Simulation summary

DFT-PBEsol predicts that Eu3Cu2Zn2P4 (P-3m1) has a DOS within ~0.4 eV of EF of 1.746 states/eV per atom, a spin polarisation near the Fermi level of 94.55 % and a largest local magnetic moment (spin contribution) of 6.768 μ_B. GAM gives a substitutional Ga impurity at the Zr site in CdI2-type ZrTe2 (11.1% Ga) a DOS within ~0.4 eV of EF of 0.366 states/eV per atom. DFT-HSE06 predicts that As substituting for Mo in MoP2 (Cmc21) (12.5% As) has a DOS within ~0.4 eV of EF of 0.124 states/eV per atom. DFT-PBEsol gives MgGa12 (Im-3) a DOS within ~0.4 eV of EF of 0.383 states/eV per atom. SOGGA11 predicts that Sc3CoIn3Ge2 (P31m) has a DOS within ~0.4 eV of EF of 0.467 states/eV per atom. OFR2 predicts that Zr4GaSi (I422) has a DOS within ~0.4 eV of EF of 0.823 states/eV per atom. DFT-PBEsol gives ordered HfGa0.5Al1.5 (R-3m) a DOS within ~0.4 eV of EF of 0.361 states/eV per atom. HSE03 predicts that a neutral Sn antisite on the Pd site (site 2 of 3) in Sr2Pd4Sn3As (P-4m2) (30-atom cell) has a DOS within ~0.4 eV of EF of 0.397 states/eV per atom. mBEEF gives L12 Au3Cu a DOS within ~0.4 eV of EF of 0.288 states/eV per atom. DFT-r2SCAN predicts that a neutral Nb vacancy in TiMo2NbC4 (P-1) (32-atom cell) has a DOS within ~0.4 eV of EF of 0.328 states/eV per atom. DFT-PBEsol gives a neutral vacant Rh site in RuRh3 (Pm-3m) (32-atom cell) a DOS within ~0.4 eV of EF of 1.271 states/eV per atom. DFT-r2SCAN gives PdPt3Ni4Ge2Ti2 (I4mm) (remark: doubtful: the average over energy may be far from the value at the Fermi level itself, and can even change the other way) a DOS within ~0.4 eV of EF of 0.449 states/eV per atom. DFT-r2SCAN gives Pd5PbBi (P4/mmm) a DOS within ~0.4 eV of EF of 0.360 states/eV per atom. DFT-HSE06 predicts that Ti3Si (Cmcm) has a DOS within ~0.4 eV of EF of 0.616 states/eV per atom. MS-B86bl gives Nb substituting for Hf in HfCr2Al5 (C2/m) (1 in 4) a DOS within ~0.4 eV of EF of 0.438 states/eV per atom, a spin polarisation near the Fermi level of -20.29 %, a total magnetic moment per cell of 25.32 μ_B and a largest local magnetic moment (spin contribution) of 3.145 μ_B. DFT-HSE06 gives Cr substituting for Nb in NbAu2 (P6/mmm) (1 in 9) a DOS within ~0.4 eV of EF of 0.294 states/eV per atom, a spin polarisation near the Fermi level of 3.07 %, a total magnetic moment per cell of 3.271 μ_B and a largest local magnetic moment (spin contribution) of 4.012 μ_B.